Simulation summary

With MS0, we obtain for HfTaPt₁₀ intermetallic (space group C2/m, monoclinic) (remark: doubtful: it includes the strain energy of another functional's geometry) a formation energy of -0.66 eV/atom.